{"formula": "Co2Pt2Cu", "sg": "Imm2", "case": "(110) surface, 6.4 Å film", "xc": "SOGGA", "DOS near E_F (about ±0.2 eV) [states/eV per atom]": 1.061, "spin polarization near the Fermi level [%]": -62.26, "largest local magnetic moment (spin contribution) [Bohr magnetons]": 1.894}
{"formula": "Ba4Mg5La (110)", "sg": "P4/mmm", "case": "film thickness 8.9 Å", "xc": "DFT (PBEsol)", "workfunction [eV]": 2.69}
{"formula": "Fe2GaAl", "sg": "Fm-3m", "xc": "DFT-LDA", "DOS near E_F (about ±0.4 eV) [states/eV per atom]": 1.167, "spin polarization near the Fermi level [%]": -50.44, "largest local magnetic moment (spin contribution) [Bohr magnetons]": 0.650}
{"formula": "Mg2ScPd3", "sg": "P4/mmm", "case": "neutral vacancy on the Pd sublattice (VPd) (next to 4 Mg, 6 Pd and 4 Sc), 24-site supercell, all Δμ = 0 relative to the elemental phases", "xc": "PET-OMat-S (machine-learned potential)", "defect formation energy [eV]": 2.01}
{"formula": "Ca3Al2Si2 (100)", "sg": "Immm", "case": "film thickness 10.2 Å", "xc": "r2SCAN meta-GGA", "workfunction [eV]": 3.89}
{"formula": "InGa6As7", "sg": "I-4m2", "case": "Ge substituting for As (site 4 of 4), 1 in 35", "xc": "DFT (PBEsol)", "substitution energy E_sub [eV]": 1.06}
{"formula": "Cu2Al3", "sg": "P-3m1", "case": "Re replacing Al (ReAl) (6-fold site), substitution level 1/18", "xc": "r2SCAN meta-GGA", "DOS near E_F (about ±0.4 eV) [states/eV per atom]": 0.307}
{"formula": "Si4CGe3", "sg": "P3m1", "case": "(11-20) surface, 3.7 Å film", "xc": "DFT (PBEsol)", "ionization potential [eV]": 5.08}